Calculated properties

Formula  Space group  Theory  Remark  Result
Pb4SnTe5  Immm  GGA-PBEsol  -  G_VRH 27.98 GPa; modulus of elasticity (Hill average) 69.59 GPa; ν_VRH 0.243; speed of sound (longitudinal, polycrystalline) 3.214 km/s; polycrystalline shear wave velocity 1.872 km/s
Cu2CrGaO4  C2/m  PET-OMat-S (machine-learned potential)  -  G_VRH 49.05 GPa; modulus of elasticity (Hill average) 132.3 GPa; ν_VRH 0.349; speed of sound (longitudinal, polycrystalline) 6.096 km/s; polycrystalline shear wave velocity 2.938 km/s; Debye temperature from elastic wave velocities 436.6 K
Sr6SnS8  Fm-3m  PET-MAD-S 1.6 (machine-learned potential)  -  G_VRH 30.90 GPa; modulus of elasticity (Hill average) 76.40 GPa; second-order elastic constant C11 103.6 GPa; second-order elastic constant C12 20.59 GPa; second-order elastic constant C44 25.32 GPa; ν_VRH 0.236
Ba2Co3IrCu2  Pm  SevenNet-l3i5 (machine-learned potential)  -  G_VRH 24.28 GPa; modulus of elasticity (Hill average) 65.65 GPa; highest zone-center phonon frequency of the computed cell 258.4 cm-1; mixing enthalpy with respect to R3m BaIr2Cu and R3m BaCo2Cu 16.18 meV per atom; ν_VRH 0.352; speed of sound (longitudinal, polycrystalline) 3.694 km/s
Cd3Mg2Se2Te3  R3m  GGA-PBEsol  -  G_VRH 13.37 GPa; modulus of elasticity (Hill average) 36.31 GPa; second-order elastic constant C11 64.32 GPa; second-order elastic constant C12 33.10 GPa; second-order elastic constant C13 29.77 GPa
Mg3Sc3Pt2  P-62m  PET-OMat-S (machine-learned potential)  -  G_VRH 30.13 GPa; modulus of elasticity (Hill average) 79.96 GPa; second-order elastic constant C11 117.9 GPa; second-order elastic constant C12 57.61 GPa; second-order elastic constant C13 61.98 GPa; second-order elastic constant C33 96.69 GPa
Ge4SSe2Te  Cmmm  SevenNet-0 (machine-learned potential)  -  G_VRH 36.80 GPa; modulus of elasticity (Hill average) 91.88 GPa; ν_VRH 0.248; speed of sound (longitudinal, polycrystalline) 4.513 km/s; polycrystalline shear wave velocity 2.611 km/s; Debye temperature from elastic wave velocities 301.7 K
Al4S4BrClI2  P1  MACE-MPA-0+D3(BJ) (machine-learned potential)  -  G_VRH 6.66 GPa; modulus of elasticity (Hill average) 16.85 GPa; ν_VRH 0.266
PdNiSi  P4/nmm  PET-OMat-S (machine-learned potential)  -  G_VRH 60.94 GPa; modulus of elasticity (Hill average) 164.6 GPa; second-order elastic constant C11 224.0 GPa; second-order elastic constant C12 164.3 GPa; second-order elastic constant C13 141.5 GPa; second-order elastic constant C33 321.6 GPa
Cd2Hg3STe4  Cm  Stillinger-Weber (force field)  -  G_VRH 17.54 GPa; modulus of elasticity (Hill average) 46.75 GPa; ν_VRH 0.333; speed of sound (longitudinal, polycrystalline) 3.129 km/s; polycrystalline shear wave velocity 1.566 km/s; Debye temperature from elastic wave velocities 165.1 K
Pt5Li  P4/mmm  PET-OMat-S (machine-learned potential)  -  G_VRH 49.37 GPa; modulus of elasticity (Hill average) 130.2 GPa; second-order elastic constant C11 284.7 GPa; second-order elastic constant C12 63.11 GPa; second-order elastic constant C13 93.72 GPa; second-order elastic constant C33 111.3 GPa
Ca6Cu2AuBi3  Immm  PET-OMat-S (machine-learned potential)  -  G_VRH 20.19 GPa; modulus of elasticity (Hill average) 51.11 GPa; highest zone-center phonon frequency of the computed cell 178.9 cm-1; mixing enthalpy with respect to Fm-3m Ca2AuBi and Fm-3m Ca2CuBi 0.721 meV per atom; ν_VRH 0.266; speed of sound (longitudinal, polycrystalline) 3.240 km/s
CuIn2AsTe2  I-4m2  LDA+SOC  -  G_VRH 23.56 GPa; modulus of elasticity (Hill average) 62.11 GPa; second-order elastic constant C11 93.14 GPa; second-order elastic constant C12 30.62 GPa; second-order elastic constant C13 46.79 GPa; second-order elastic constant C33 77.64 GPa
NiV2Te4  C2/m  MACE-MPA-0 (machine-learned potential)  -  G_VRH 28.33 GPa; modulus of elasticity (Hill average) 72.64 GPa; ν_VRH 0.282; speed of sound (longitudinal, polycrystalline) 3.614 km/s; polycrystalline shear wave velocity 1.991 km/s; Debye temperature from elastic wave velocities 234.8 K
CaZnAl  P4/nmm  PET-OMAD-S (machine-learned potential)  -  G_VRH 25.73 GPa; modulus of elasticity (Hill average) 64.59 GPa; second-order elastic constant C11 87.48 GPa; second-order elastic constant C12 11.43 GPa; second-order elastic constant C13 32.61 GPa; second-order elastic constant C33 67.32 GPa
MoPd2Au2  P-3m1  SevenNet-l3i5 (machine-learned potential)  -  G_VRH 22.99 GPa; modulus of elasticity (Hill average) 65.36 GPa; second-order elastic constant C11 185.7 GPa; second-order elastic constant C12 130.6 GPa; second-order elastic constant C13 107.0 GPa; second-order elastic constant C33 192.3 GPa
NbSi3C4  P3m1  MACE-MPA-0 (machine-learned potential)  -  G_VRH 92.57 GPa; modulus of elasticity (Hill average) 235.3 GPa; second-order elastic constant C11 321.5 GPa; second-order elastic constant C12 110.8 GPa; second-order elastic constant C13 88.56 GPa; second-order elastic constant C33 321.6 GPa
Cu3NbSe3Te  R3m  PET-OMAD-S+D3(BJ) (machine-learned potential)  -  G_VRH 24.90 GPa; modulus of elasticity (Hill average) 62.87 GPa; second-order elastic constant C11 68.42 GPa; second-order elastic constant C12 23.07 GPa; second-order elastic constant C13 34.09 GPa; second-order elastic constant C33 83.45 GPa
SrCuIn3  I4mm  PET-MAD-S 1.6 (machine-learned potential)  -  G_VRH 27.75 GPa; modulus of elasticity (Hill average) 70.89 GPa; second-order elastic constant C11 87.70 GPa; second-order elastic constant C12 22.31 GPa; second-order elastic constant C13 44.65 GPa; second-order elastic constant C33 81.84 GPa
Ni3Co4Ge2  P-3m1  PET-OMat-S (machine-learned potential)  -  G_VRH 43.89 GPa; modulus of elasticity (Hill average) 121.9 GPa; second-order elastic constant C11 312.6 GPa; second-order elastic constant C12 144.0 GPa; second-order elastic constant C13 95.31 GPa; second-order elastic constant C33 354.7 GPa
CaAgO2  C2/m  MACE-MPA-0 (machine-learned potential)  doubtful  G_VRH 26.28 GPa; modulus of elasticity (Hill average) 71.61 GPa; highest zone-center phonon frequency of the computed cell 415.7 cm-1; ν_VRH 0.362; speed of sound (longitudinal, polycrystalline) 4.747 km/s; polycrystalline shear wave velocity 2.205 km/s
La4Ni3PtZn2  Cm  PET-OMat-S (machine-learned potential)  -  G_VRH 19.40 GPa; modulus of elasticity (Hill average) 53.55 GPa; highest zone-center phonon frequency of the computed cell 173.8 cm-1; mixing enthalpy with respect to Immm La2Ni2Zn and Immm La2Pt2Zn -1.950 meV per atom; ν_VRH 0.380; speed of sound (longitudinal, polycrystalline) 3.486 km/s
Li4Mg3ZnAs4  P-43m  PET-MAD-S 1.6 (machine-learned potential)  -  G_VRH 41.99 GPa; modulus of elasticity (Hill average) 99.10 GPa; highest zone-center phonon frequency of the computed cell 412.9 cm-1; mixing enthalpy with respect to F-43m LiMgAs and F-43m LiZnAs 9.790 meV per atom; ν_VRH 0.180; speed of sound (longitudinal, polycrystalline) 5.617 km/s
GaBNP  Pmc2_1  r²SCAN  -  G_VRH 112.1 GPa; modulus of elasticity (Hill average) 275.6 GPa; ν_VRH 0.229; empirically predicted hardness H_V 16.93 GPa; speed of sound (longitudinal, polycrystalline) 8.509 km/s